Q: What does r²SCAN give for Ru at the Σ5 (310)[001] symmetric tilt grain boundary in bcc Mo (occupying Mo lattice sites, 3.19 solutes per nm²)?
A: The shortest Ru-Mo contact is 2.47 Å, the Bader charge of the Ru solute is -0.81 e and the grain boundary expansion relative to the clean boundary, measured along the boundary normal is -0.04 Å.